Computed values

1. HP-clinoenstatite MgSiO₃, O-site H (4-fold site), on 1 of 24 sublattice sites: DFT (r2SCAN) (remark: doubtful: the cell isn't fully relaxed) energy of substitution 7.66 eV